DFT results

In on the P site near the interface of Al₂O₃ on In-terminated InP(001), 1.1 Å into the InP from interface 2, the lower cation-terminated (001) face of InP against Al2O3, at a site bonded to 4 In
functional: HSE
remark: one site in one model; a metastable level; includes a wider rearrangement of the stack; this method missed its lab check
transition level above valence band of InP (+4/+3): 0.13 eV
transition level below conduction band of InP (+4/+3): 1.20 eV
transition level above valence band of amorphous Al2O3 (+4/+3): 1.43 eV
transition level below conduction band of amorphous Al2O3 (+4/+3): 4.01 eV
transition level above valence band of InP (+3/+2): 0.10 eV
transition level below conduction band of InP (+3/+2): 1.23 eV